First-principles data

1. the reaction CCHCHC(C)C* → CCHCHCC* + C* on Ru(0001): optB88-vdW//rev-vdW-DF2 (remark: not checked against measurements) reaction energy for separately adsorbed reactants and products -0.24 eV
2. hydroxyl-covered monoclinic ZrO₂(1̄11) with 4.5 bridged OH groups per nm², band of the bend of OH bonded to two Zr (the higher in wavenumber of 2 such; 6 modes per cell), supercell cross-section 1.3 nm²: r²SCAN+rVV10 (remark: such values missed their lab check in r2SCAN+rVV10) mean harmonic wavenumber weighted by IR intensity 775 cm^-1, harmonic wavenumber ν̃ of the deuterated analogue (D instead of H) 580 cm^-1
3. adlayer of TiCp on Si-terminated C54-TiSi2(111), cell cross-section 1.82 nm^2: rev-vdW-DF2 (remark: not checked against measurements; a forced packing, past saturation) mean reaction energy per adsorbate for forming the adlayer from Ti(s), CH₄(g) and H₂(g), at 4.4 nm⁻² 4.07 eV
4. bare W(110) surface, ordered monolayer of the sulfonic acid C12H26O3S (R-SO3H → RSO3* + ½ H2, R = dodecyl), 2-molecule cell, 4.04 molecules/nm²: optB88-vdW on rev-vdW-DF2 geometries (remark: this kind of calculation missed its lab check; such changes were mostly too negative; noisy by about 0.05 eV) work function shift ΔΦ on coating -3.24 eV
5. OH-terminated amorphous Ta₂O₅ (4.7 OH nm⁻²), reaction Hf(NMe2)4 → HfC8H24N4(H2)* (in which the surface's O-H bond parts, with what it took from the surface in brackets; Hf(NMe2)4 = tetrakis(dimethylamido)hafnium), supercell area 1.27 nm², p_gas = 10 Pa: transition-state theory on r²SCAN+rVV10 (remark: this method missed its lab check on sticking probabilities; no saddle was found; one patch of a glass that a learned potential made; the product can fall back, so it assumes a further step that takes 1 s; the slab has a lower form) log10(net TOF / s⁻¹) at 150 °C, without competing reactions 4.1, log10(net TOF / s⁻¹) at 250 °C, without competing reactions 4.1, log10(net TOF / s⁻¹) at 350 °C, without competing reactions 3.4, log10(net TOF / s⁻¹) at 450 °C, without competing reactions 0.3
6. HfO₄Zr (Pc, No. 7), Zr vacancy (V(Zr)), net magnetization 0 μB (q = -2), 1 μB (q = -3), metastable geometry for q = -3: HISS (remark: a lower electronic state was found; one charge is never the lowest (negative U); one vibration describes it poorly; such values missed their lab check) Huang-Rhys parameter for charge state -2, from the relaxed geometry of charge state -3 38, effective phonon frequency ħΩ for charge state -2 in the -2/-3 configuration coordinate diagram 97 meV, effective phonon frequency ħΩ for charge state -3 in the -2/-3 configuration coordinate diagram 49 meV
7. NH2 adsorbed on amorphous SiO2 with 2.1 OSiMe3 and 2.1 OH per nm², coverage 0.69 per nm², reacted: its N on 1 Si, CH3 came loose from the slab, and in the surface 1 Si-C bond opened: HSE06-D3//r²SCAN+rVV10 (remark: not checked against measurements; one small patch, and a learned potential made the glass; the surface is metastable, as it has a lower form; other products may be lower) reactive adsorption energy relative to the gas-phase molecule (negative = exothermic) -0.91 eV
8. gaseous BiCl2, name: bismuth dichloride: ωB97M-V//ωB97X-D3(BJ) (remark: not checked against measurements) first vertical ionization energy 8.47 eV, AIE 8.39 eV, EA_vert 2.01 eV, adiabatic electron affinity 2.38 eV, vertical photodetachment energy of the anion 3.49 eV
9. hydrogen-passivated silicon (111) surface outside the reaction site, reaction SiH2Cl2(g) → SiHCl2* + H* (dissociative adsorption) at two neighbouring top atoms (bare Si and bare Si), periodic surface cell, 1.15 nm²: HSE06-D3(BJ)//r²SCAN+rVV10 (remark: not checked against measurements) pre-reaction adsorption energy, negative when bound -0.49 eV, reaction energy relative to the separated reactants -2.76 eV
10. gaseous ZnEt2(AsH3), name: (arsine)diethylzinc: ωB97X-D3(BJ) centre-to-ligand Zn–C distance 1.968 Å, Zn–As separation 2.927 Å, minimum As-Zn-C angle 93 deg, largest arsenic–zinc–carbon bond angle 99 deg, C–Zn–C valence angle 168 deg
11. Si(NHSiH₃)(NH₂)₂-NHSiH₃ + H2O reaction in aqueous solution (Si–N cleavage, silicon nitride cluster model), associative route in pure H₂O, 3 explicit waters in addition to the reactants: ωB97M-V/SMD//B3LYP-D4 (remark: this method missed its lab check) ΔG of the reactant complex vs. separated reactants (25 °C) 15.1 kJ mol⁻¹, free energy of the Si–O bond-forming transition state TS1 relative to the isolated reactants at 25 °C 81.6 kJ mol⁻¹, free-energy difference at 25 °C (first intermediate, an adduct, minus separated reactants) -4.0 kJ mol⁻¹, relative Gibbs energy of TS2 (hydrogen transfer, 25 °C, separated reactants as zero) 42.5 kJ mol⁻¹, G(INT2, adduct) − G(separated reactants) at 25 °C 36.1 kJ mol⁻¹, G(INT3, adduct) − G(separated reactants) at 25 °C 18.1 kJ mol⁻¹
12. HexSH adsorbed on Mo(110), with half a layer of O in threefold hollows (2×1), not dissociated, surface concentration 0.89E14 cm-2: r²SCAN+rVV10 (remark: at best metastable, as a reacted form is lower in r2SCAN+rVV10) deformation energy of the substrate 0.21 eV, E_def(adsorbate) 0.06 eV, interaction energy of the strained adsorbate and surface in the distortion/interaction analysis -1.90 eV, non-local van der Waals contribution to the adsorption energy -0.70 eV
13. the gas-phase ion-pair formation e⁻ + GeFCl3 → GeFCl2⁺ + Cl⁻ + e⁻: ωB97M-V//ωB97X-D3(BJ) (remark: not checked against measurements) thermochemical onset at 0 K 9.14 eV
14. OH/H-terminated GaAs(110), with one OH per surface Ga and one H per surface As, reaction O-H* + Hf(NMe2)4 → O-Hf(NMe2)3* + HNMe2 (first ligand exchange), periodic surface cell, 1.35 nm²: rev-vdW-DF2//r²SCAN+rVV10 (remark: r2SCAN+rVV10 missed its lab check on barriers; a barrierless path may exist; a lower path may exist) E_a (relative to the adsorbed state) 0.01 eV, saddle-point energy relative to the separated reactants -1.05 eV, reverse activation energy from the adsorbed products 0.76 eV, max(E_j − E_i) over all states i and later states j of the reaction path, including the desorbed state 0.59 eV
15. 1T-HfS₂ monolayer, free-standing, with adjacent upper-face and lower-face S vacancies at minimum separation and one Re atom, adsorbed state, relaxed: r²SCAN+rVV10 Bader charge on the Re atom -0.71 e, shortest Re–S interatomic distance 2.37 Å, shortest Re–Hf interatomic distance 2.63 Å
16. β-Ga2O3 (C2/m), Fe on Ga's site, octahedral Ga site, charge +2, 3 unpaired electrons: DFT (PBEsol) Fe–O distance to the 2 nearest O neighbors 1.82 Å, separation between iron and its 3rd closest neighbouring oxygen atom 1.85 Å, distance between Fe and its 4th closest O neighbour 1.91 Å, iron–oxygen separation for the 5th to 6th closest neighbouring oxygen atoms 1.95 Å